First-principles data

1. dissociation step *CH2C(C)CH → *CH2CCH + *C on the (10-11) facet of Ru: rev-vdW-DF2 (remark: this method missed its lab check) E_TS − E_IS, with the adsorbed reactant as initial state 1.17 eV